DFT results

[DFT (r2SCAN)] V4CN3 [Pm-3m]: V/N = 8.7 Å³/atom
[DFT (PBEsol)] TaC [F-43m, No. 216]: c44 = 87.58 GPa
[DFT (PBEsol)] BiF3 [Fm-3m, No. 225], started as Fm-3m: heat of formation = -2.20 eV atom⁻¹; vs lab value: formation enthalpy = -904 kJ/mol, or -2.34 eV/atom (cubic)
[MACE-MPA-0 (machine-learned potential)] SrAlGe [P-6m2, No. 187]: heat of formation = -0.47 eV atom⁻¹